bilayer ZnBr₂ with CdI₂-type layers stacked antiparallel in AbC AcB order, stacking sequence read from the bottom up, capital letters denote anions by rev-vdW-DF2 (remark: not checked against measurements; sensitive to the choice of valence shells) → interlayer separation measured between the facing planes of atoms 3.256 Å